PBE run on Ba2WTeO8 (I-4) finished: ΔE_mix vs. I41/a BaWO4 and I41/a BaTeO4 = 0.441 meV atom⁻¹